Crystal & Symmetry & System & Theory & Remark & Result \\
\hline
inward diffusion of F at the Al/Co-terminated CoAl(110) surface & - & the most weakly bound atom of an adsorbed layer of 4.4 F atoms/nm² (3 per cell), with the others left on the surface, from its most stable site on the surface to that up to 2.15 Å deep & BEEF-vdW on rescaled rev-vdW-DF2 geometries & not checked against measurements & effective barrier for the overall process, ZPE not included 4.52 eV \\
wurtzite GaN & P6$_{3}$mc & $\mathrm{Fe_{Ga}}$–$\mathrm{F_{N}}$ center, charge +1, Cs symmetry, atom: the defect's F, with 3 Ga as neighbours & r2SCAN meta-GGA & - & Einstein wavenumber ν̃_E in the stiffest direction with the remaining atoms held fixed 296 cm-1; second-highest vibrational wavenumber from the single-atom partial Hessian (all other atoms frozen) 275 cm-1; single-atom vibrational frequency in the softest direction with all other atoms frozen 228 cm-1 \\
rutile TiO2 & P42/mnm & Al on Ti's site, net spin 1 μB at charge 0 and 0 μB at charge -1 & HSE06 hybrid DFT & depends on the cell's size; such barriers missed their lab check, and real ones can be far lower & classical activation energy for electron capture at charge 0, from the CC diagram 0.63 eV \\
extra lanthanum atom in a bond-switched, ordinary-density glassy SiO$_{2}$ model & - & q = +3, midgap Fermi level, mean over the most stable site in each supercell & r2SCAN+rVV10 on r2SCAN geometries & not checked against measurements; the glass is a bond-switching model & incorporation energy with respect to bulk La -0.09 eV; solution energy relative to a free La atom -4.30 eV \\
slab model of the tetragonal HfO$_{2}$ (001) surface (P42/nmc, free-standing, 6 cation layers) & - & orientation referred to a 3.6 Å × 3.6 Å × 5.2 Å cell, in-plane strain ε$_{xx}$ = ε$_{yy}$ = +3%, uncovered faces & PBEsol on r2SCAN+rVV10 geometries & not checked against measurements; it may have no barrier to the lower form; only metastable & surface energy γ (mean of both faces, relative to the equally strained crystal) 1.17 J m-2; energy relative to the unstrained bulk monoclinic (P21/c) phase 569.2 meV per cation; abs. face-to-face vacuum-level offset 0.00 eV \\
Ga-Zn-O in the amorphous phase (Ga:Zn at. ratio 2:1) & - & Zn atom (neighbours O at 1.89, 2.00, 2.00 and 2.11 Å; nearest metal Ga at 3.11 Å; 5.13 Å from the defect) at an O vacancy holding one H (charge 0; as H on metal; the missing O was bonded to 3 Ga; nearest metals Ga at 2.2 Å, Ga at 2.3 Å, Ga at 2.4 Å, Ga at 2.7 Å and Zn at 3.0 Å) & HSE06 on r2SCAN geometries & a learned potential made the glass; this form is never the stable one in HSE06 & integrated s spin density within the atom's PAW sphere 0.003 electrons; α minus β p-electron population in the atom's PAW sphere 0.002 electrons; d spin density integrated over the atom's PAW sphere 0.001 electrons \\
a-Al$_{2}$O$_{3}$ on a-InGaZnO$_{4}$ & - & O atom (bonded to 2 Al at 1.76 to 1.84 Å and 1 Zn at 2.03 Å; 0.3 Å into the amorphous Al2O3 from the interface) in a stack & PBEsol ΔSCF on HSE06 geometries & atoms' shifts narrowly missed their lab check; one small model of the interface & O 1s binding energy shift relative to the average inside the amorphous Al$_{2}$O$_{3}$ -0.34 eV; ΔE$_{B}$(O 1s, initial state) relative to the amorphous Al$_{2}$O$_{3}$ interior mean 0.25 eV; final-state contribution to the O 1s core-level shift relative to the mean line inside the amorphous Al$_{2}$O$_{3}$ -0.59 eV \\
MoOCl/Si-terminated Mo$_{3}$Si(110) with an O precoverage of 8.9 nm⁻² & - & surface cell area 1.35 nm² & r2SCAN+rVV10//rev-vdW-DF2 & the same calculation in rev-vdW-DF2 missed its lab check on clean surfaces; the surface itself rearranges; the layer rearranges into a higher form than its reference, and a lower one may exist; the layer has a lower arrangement that the search missed & adsorption energy E$_{ads}$ (negative = bound) -4.99 eV; shift in adsorption energy vs. the clean surface (positive if weaker) 0.11 eV \\
zinc blende InP & F$\bar{4}$3m & $\mathrm{Sn_{In}}$–$\mathrm{Mg_{In}}$ center, q = 0 & r2SCAN meta-GGA & such values missed their lab check, which had only other elements; one k-point can split like atoms by about 0.3 eV & average initial-state In 3d core-level shift (CLS, binding-energy scale) from pristine bulk for 2 atoms in the shell 5.5 Å from the defect center, lower in value of the shell's 2 environments -0.12 eV; initial-state In 3d core-level shift (CLS, binding-energy scale) from pristine bulk for one atom in the shell 5.5 Å from the defect center, higher in value of the shell's 2 site classes 0.14 eV; initial-state In 3d core-level binding energy shift relative to the pristine crystal for an atom 6.2 Å from the defect center -0.12 eV; initial-state In 3d core-level binding energy shift relative to the pristine crystal for an atom 6.3 Å from the defect center 0.14 eV \\
polar orthorhombic HfO$_{2}$ (space group Pca2_1) with 3.12% of the cations replaced by Y and 3.12% by P & - & zero external stress, random alloy modelled by one Hf$_{30}$YPO$_{64}$ SQS & DFT-LDA & not checked against measurements & calculated E$_{g}$ (counting any defect levels) 4.10 eV \\
In-Zn-O in the amorphous phase (In:Zn at. ratio 1:1) & - & O atom (bonded to 1 In and 3 Zn at 1.93 to 2.11 Å) (the higher in coupling of 2 such), pristine, quenched model 5 & r2SCAN meta-GGA & such values missed their lab check; a learned potential made the glass & ¹⁷O C_Q -1.49 MHz; EFG tensor asymmetry 0.58 \\
outward diffusion of hydrogen at the ferromagnetic Co(0001) surface & - & outward hop (≤2.15 Å deep → surface) of the weakest-bound H from a 10.5 nm⁻² layer (5 per cell), most stable site to most stable site, other adatoms kept on the surface, no tunneling correction & RPBE + harmonic transition-state theory on rescaled rev-vdW-DF2 geometries and vibrations & not checked against measurements & log10 of the rate coefficient in 1/s at 200 °C 11.0; log10 of the rate coefficient in 1/s at 300 °C 11.4; log10 of the rate coefficient in 1/s at 400 °C 11.6 \\
4H-SiC & - & $\mathrm{Ti_{Si}}$–$\mathrm{Si_{C}}$ center, 4H polytype, charge +1, spin 1/2, on the quasi-cubic site of C and the quasi-cubic site of Si, about C3v symmetry, nucleus: C with 3 Si at 1.86 to 1.90 Å and 1 Ti at 1.97 Å, 3.02 Å from the atom with the most spin, mean of 3 alike & DD-PBE0 on HSE06 geometries & - & A$_{iso}$(¹³C) 6.05 MHz; b(¹³C) (where A∥ = a + 2b) 4.57 MHz; Voronoi atomic spin population ρ 0.041 electrons \\
Si0.5Ge0.5(100)-(2×1), with one H on each dimer atom & - & band of the N-C stretch of CH2 bonded to C and N (mixed with the C-C stretch of CH3 bonded to C; the lower in wavenumber of 2 such; one mode per cell) at the reacting site after the step Si-H* + Hf(NEtMe)4 → Si-Hf(NEtMe)3* + HNEtMe, 1.2 nm² cell & GGA-PBEsol & not checked against measurements; one random arrangement of the alloy; the product may have lower forms; rough, from few k-points & IR intensity per cell summed over both in-plane directions 54 km/mol \\
aqueous reaction H3PO4 + Al(OH)2(NHAlCl2(H2O))(H2O) → P(O)(OH)2(OAlCl2(H2O)) + Al(OH)2(NH2)(H2O) & - & un-ionized molecules at 1 M in pure water, without explicit solvation & r2SCAN-D4/SMD//B3LYP-D4 & checked against only a few measurements & reaction free energy at 25 °C -57.5 kJ mol⁻¹ \\
Cu & Fm$\bar{3}$m & pair of substitutional zinc (replacing copper) and interstitial hydrogen atoms, supercell of 108 sites, pair distance 3.10 Å, 3 shared host neighbours, H with 6 neighbouring Cu & RPBE on rescaled r2SCAN geometries & not checked against measurements & E$_{b}$ (positive if bound) 0.005 eV \\